Simulation summary

Within DFT (r2SCAN), TaPd2 (space group Immm) is found to have an elastic constant (C11) of 288 GPa, an elastic constant (C12) of 226 GPa, an elastic constant (C13) of 132 GPa, an elastic constant (C22) of 299 GPa, an elastic constant (C23) of 189 GPa and an elastic constant (C33) of 359 GPa.
Within r2SCAN+rVV10, Cl11Hg5Tl (space group #12) is found to have an elastic constant (C44) of 6.2 GPa, an elastic constant (C55) of 9.0 GPa, an elastic constant (C66) of 8.7 GPa, an elastic constant (C15) of 1.3 GPa, an elastic constant (C25) of 0.1 GPa and an elastic constant (C35) of -1.0 GPa.
Within DFT (r2SCAN), Fe2MnV3 (space group #123) is found to have an elastic constant (C11) of 238 GPa, an elastic constant (C12) of 52.8 GPa, an elastic constant (C13) of 53.0 GPa, an elastic constant (C33) of 239 GPa, an elastic constant (C44) of 99.0 GPa and an elastic constant (C66) of 99.4 GPa.
Within DFT (r2SCAN), Ca3In2Pd4 (space group #12) is found to have an elastic constant (C44) of 27.9 GPa, an elastic constant (C55) of 19.8 GPa, an elastic constant (C66) of 21.1 GPa, an elastic constant (C15) of 2.9 GPa, an elastic constant (C25) of 9.4 GPa and an elastic constant (C35) of 8.2 GPa.
Within DFT (r2SCAN), As3Rh4Sn (space group #6) is found to have an elastic constant (C46) of 1.7 GPa.
Within DFT (r2SCAN), B2Mo3 (space group #71) (remark: elastically unstable) is found to have an elastic constant (C11) of 523 GPa, an elastic constant (C12) of 192 GPa, an elastic constant (C13) of 217 GPa, an elastic constant (C22) of 567 GPa, an elastic constant (C23) of 166 GPa and an elastic constant (C33) of 466 GPa.
Within DFT (r2SCAN), Al8Ir4Sc3 (space group #225) is found to have an elastic constant (C11) of 240 GPa, an elastic constant (C12) of 120 GPa and an elastic constant (C44) of 109 GPa.
YbNiO3 (space group P21/c) was studied in r2SCAN+U, where its elastic constant (C46) equals 0.1 GPa.
Within DFT (r2SCAN), La4O8Si (space group #62) is found to have an elastic constant (C11) of 132 GPa, an elastic constant (C12) of 86.4 GPa, an elastic constant (C13) of 93.6 GPa, an elastic constant (C22) of 198 GPa, an elastic constant (C23) of 98.1 GPa and an elastic constant (C33) of 223 GPa.
O6RuTaZn (space group #102) was studied in DFT (r2SCAN), where its elastic constant (C11) equals 251 GPa, its elastic constant (C12) equals 182 GPa, its elastic constant (C13) equals 155 GPa, its elastic constant (C33) equals 395 GPa, its elastic constant (C44) equals 85.8 GPa and its elastic constant (C66) equals 177 GPa.
Within DFT (r2SCAN), LaAg2Zn3 (space group P6/mmm) is found to have an elastic constant (C11) of 130 GPa, an elastic constant (C12) of 59.9 GPa, an elastic constant (C13) of 57.8 GPa, an elastic constant (C33) of 152 GPa and an elastic constant (C44) of 35.6 GPa.
Ca2La3Pt2 (space group #12) was studied in DFT (r2SCAN), where its elastic constant (C11) equals 47.2 GPa, its elastic constant (C12) equals 25.6 GPa, its elastic constant (C13) equals 18.5 GPa, its elastic constant (C22) equals 76.2 GPa, its elastic constant (C23) equals 28.8 GPa and its elastic constant (C33) equals 63.7 GPa.
Within DFT (r2SCAN), GeMn2Rh (space group #216) (remark: elastically unstable) is found to have an elastic constant (C11) of 127 GPa, an elastic constant (C12) of 146 GPa and an elastic constant (C44) of 86.7 GPa.
MnNb3(PO4)6 (space group P1) was studied in r2SCAN+U, where its elastic constant (C44) equals 17.8 GPa, its elastic constant (C55) equals 48.3 GPa, its elastic constant (C66) equals 42.1 GPa, its elastic constant (C14) equals -5.9 GPa, its elastic constant (C15) equals -4.1 GPa and its elastic constant (C16) equals -8.0 GPa.
Within DFT (r2SCAN), Hf5Rh2In4 (space group Pbam) is found to have an elastic constant (C44) of 78.1 GPa, an elastic constant (C55) of 67.5 GPa and an elastic constant (C66) of 61.5 GPa.
Bi4La2Zn (space group #115) was studied in r2SCAN+rVV10, where its elastic constant (C11) equals 103 GPa, its elastic constant (C12) equals 48.7 GPa, its elastic constant (C13) equals 38.6 GPa, its elastic constant (C33) equals 67.3 GPa, its elastic constant (C44) equals 32.4 GPa and its elastic constant (C66) equals 50.3 GPa.
Within r2SCAN+rVV10, NPdSr6 (space group #12) is found to have an elastic constant (C44) of 9.9 GPa, an elastic constant (C55) of 15.4 GPa, an elastic constant (C66) of 9.2 GPa, an elastic constant (C15) of 0.9 GPa, an elastic constant (C25) of 0.0 GPa and an elastic constant (C35) of 0.8 GPa.
Within DFT (r2SCAN), AsMnNb (space group #189) is found to have an elastic constant (C11) of 240 GPa, an elastic constant (C12) of 94.2 GPa, an elastic constant (C13) of 110 GPa, an elastic constant (C33) of 242 GPa and an elastic constant (C44) of 100 GPa.
Within DFT (r2SCAN), Ba2CrPaS6 (space group #14) is found to have an elastic constant (C11) of 109 GPa, an elastic constant (C12) of 60.0 GPa, an elastic constant (C13) of 54.0 GPa, an elastic constant (C22) of 111 GPa, an elastic constant (C23) of 36.3 GPa and an elastic constant (C33) of 128 GPa.
In2LaSr3 (space group #26) was studied in DFT (r2SCAN), where its elastic constant (C44) equals 7.5 GPa, its elastic constant (C55) equals 19.0 GPa and its elastic constant (C66) equals 15.6 GPa.
Within DFT (r2SCAN), Cu5InSc12 (space group #71) is found to have an elastic constant (C44) of 46.4 GPa, an elastic constant (C55) of 38.3 GPa and an elastic constant (C66) of 39.5 GPa.
Within r2SCAN+rVV10, La8Sb3Sn3 (space group #5) is found to have an elastic constant (C11) of 88.7 GPa, an elastic constant (C12) of 28.7 GPa, an elastic constant (C13) of 40.8 GPa, an elastic constant (C22) of 101 GPa, an elastic constant (C23) of 28.4 GPa and an elastic constant (C33) of 88.5 GPa.
Within DFT (r2SCAN), CoSi (space group #12) is found to have an elastic constant (C11) of 472 GPa, an elastic constant (C12) of 163 GPa, an elastic constant (C13) of 145 GPa, an elastic constant (C22) of 325 GPa, an elastic constant (C23) of 152 GPa and an elastic constant (C33) of 391 GPa.
Within DFT (r2SCAN), CuFeHf4P2 (space group #6) is found to have an elastic constant (C46) of 13.1 GPa.